Calculated properties

elementary step acac* + N2H4* -> Hacac* + NH2NH* on the Rh(100) surface, Hacac: acetylacetone (enol), acac: acetylacetonate by RPBE//rev-vdW-DF2 (remark: a lower minimum lies just before the saddle) -> activation barrier from the separately adsorbed reactants 0.57 eV
the reaction ZrCp2Cl2* + AlI3* → ZrCp2Cl* + AlClI3* on Al-terminated D023-ZrAl3(110) by optB88-vdW//rev-vdW-DF2 (remark: the same calculation in rev-vdW-DF2 missed its lab check; a lower minimum lies just before the saddle; only an estimate, as no saddle converged; further bonds break past the saddle; the top lies below the separated reactants or products) -> activation barrier from the separately adsorbed reactants 0.45 eV
CH2CH2CO + O → CHCH2CO + OH reaction with all species adsorbed on Ir(100) by rev-vdW-DF2 (remark: this method missed its lab check) -> activation barrier from the separately adsorbed reactants 0.98 eV